Simulation summary

Task: estimate the HSE06 result for ordered Sn0.25Ge0.5Si0.25 (I-42d).
Answer: calculated least direct gap 1.04 eV and calculated band gap with spin-orbit coupling 0.86 eV

Q: What does HSEsol give for Cs23AlTh12Se36 (cesium aluminum thorium selenide) (Cm)?
A: The energy of formation is -1.70 eV/atom.

Q: What does r²SCAN give for GdLu2H3O3 (Pnma)?
A: The net moment is 0.00 μB/atom.

Q: What does r²SCAN give for SrCaBN2H (Pnma)?
A: The shear modulus is 26 GPa and the Young's modulus is 68 GPa.

Task: estimate the r2SCAN+rVV10 result for ordered In0.5Ga0.5S (Cmc21).
Answer: net moment 0.00 μB/atom

Q: What does PBEsol give for Zr7TiNi8CAs7 (Pm)?
A: The net moment is 0.00 μB/atom.

Task: estimate the r²SCAN result for Y2NiN (Cmcm).
Answer: shear modulus 65 GPa and Young's modulus 164 GPa

Task: estimate the r²SCAN result for SrZnSe2 (strontium zinc selenide) (Pnma).
Answer: net moment 0.00 μB/atom

Q: What does r²SCAN give for In2Mo5O10 (indium molybdenum oxide) (P-1)?
A: The calculated band gap is 0.00 eV.

Q: What does r2SCAN+rVV10 give for a (100) slab of PdSbS (Pca21)?
A: The surface energy is 0.61 J/m2.

Task: estimate the r²SCAN result for the (111) surface of ScTa3N6 (Ia-3).
Answer: ionization energy 5.86 eV

Task: estimate the r2SCAN+U+rVV10 result for the (010) surface of MnHPO3·H2O (Cc).
Answer: surface energy 0.11 J/m2